First-principles data

In experiments on Ag2O (Pn-3m), the density is 7.2 g/cm³ (cubic, 298 K) and the cohesive energy is 2.9219 eV per atom (cubic, 0 K).
Q: What does r2SCAN+rVV10 give for cuprite-type Ag2O?
A: The theoretical density is 7.28 g/cc and the E_coh is 3.19 eV/atom.

Q: What does r2SCAN+U+rVV10 give for NaCoRuCl6 (P312)?
A: The magnetization M is 0.00 μB/atom.

Task: estimate the PBE0 result for TlTeO3F3 (No. 146).
Answer: PBE0 band gap 3.12 eV

Task: estimate the r2SCAN meta-GGA result for Lu10Mn12CuC18 (No. 160) (remark: the magnetic order is undecided).
Answer: magnetization M 0.02 μB/atom

Q: What does HSEsol give for MgInCl3 (No. 194)?
A: The ΔH_f is -1.53 eV/atom.

Q: What does a study of an altermagnet's splitting in HSE06 (with r2SCAN's k-mesh correction) give for Ag2Co2SnS5 (No. 5)?
A: The average altermagnetic spin splitting (HSE06) is 0.071 eV.

Q: What does r2SCAN meta-GGA give for KCu3O4 (No. 123)?
A: The largest altermagnetic splitting between spin-up and spin-down bands is 0.33 eV and the mean altermagnetic spin-splitting energy ⟨ΔE⟩ is 0.065 eV.

Task: estimate the r2SCAN+U result for CsCrWCl6 (No. 5).
Answer: theoretical density 3.31 g/cc and energy above the lowest-energy combination of other phases 56 meV atom⁻¹

Q: What does DFT (PBE) give for TaFeSi (No. 62)?
A: The theoretical density is 10.93 g/cc, the energy above the lowest-energy combination of other phases is -86 meV atom⁻¹, the E_coh is 6.49 eV/atom and the DOS(E_F) is 0.82 per eV per atom.

Q: What does r2SCAN meta-GGA give for Li2Ca3 (No. 139)?
A: The theoretical density is 1.28 g/cc, the energy above the lowest-energy combination of other phases is 95 meV atom⁻¹, the E_coh is 1.80 eV/atom and the DOS(E_F) is 0.63 per eV per atom.

Task: estimate the r2SCAN meta-GGA result for RuRh2B3 (No. 194).
Answer: theoretical density 9.26 g/cc, energy above the lowest-energy combination of other phases 40 meV atom⁻¹, E_coh 6.33 eV/atom and DOS(E_F) 0.29 per eV per atom

Task: estimate the DFT (PBE) result for HfAu (No. 129).
Answer: theoretical density 15.85 g/cc, energy above the lowest-energy combination of other phases -27 meV atom⁻¹, E_coh 5.27 eV/atom and DOS(E_F) 0.51 per eV per atom